Computed values

Crystal & Space group & Case & Theory & Remark & Highest Γ-point phonon frequency [cm-1] \\
\hline
Au3CuAg2 & C2/m & +3% uniaxial strain along [010] & EAM (force field) & without LO-TO splitting & 167 \\
Zn3STe2 & P-3m1 & - & PET-OMAD-S (machine-learned potential) & without LO-TO splitting & 201 \\
La₂Rh & #166 & (0001) plane strained biaxially by -2.4% & PBEsol & without LO-TO splitting & 131 \\
MgPb2I6 & C2/m & -1.5% uniaxial strain along [010] & PET-MAD-S 1.6+D3(BJ) (machine-learned potential) & without LO-TO splitting & 208 \\
CdSb₂ & #98 & - & PET-OMat-S (machine-learned potential) & without LO-TO splitting & 159 \\
WMo₂Ru₅ & #42 & - & PBEsol & without LO-TO splitting & 261 \\
Mg₃MoP₄ & #31 & uniaxial strain ε = -0.5% along [100] & r2SCAN & without LO-TO splitting & 427 \\
FeCuZn6 & P4/mmm & - & r2SCAN & not the ground state; without LO-TO splitting & 228 \\